Simulation summary

* Ir self-diffusion along the coincidence interface of Ir(111) with N-terminated wurtzite AlN(000-1), matched at 4:3 surface cells, rotated by 30°, AlN strained by 1% and 1%: DFT (PBEsol) (remark: the same calculation in r2SCAN missed its lab check; an idealized interface) v_Ir migration energy, [-101] direction 1.53 eV, v_Ir migration energy, [1-21] direction 1.53 eV, self-interstitial migration barrier along [-101] (Ir) 2.49 eV, self-interstitial migration barrier along [1-21] (Ir) 2.49 eV
* Ir self-diffusion along the coherent interface of Ir(111) with Ru(0001), matched at 1:1 surface cells, rotated by 0°, Ru strained by 0.5% and 0.5%: DFT (PBEsol) (remark: the same calculation in r2SCAN missed its lab check; an idealized interface) v_Ir migration energy, [-101] direction 2.73 eV, v_Ir migration energy, [1-21] direction 2.73 eV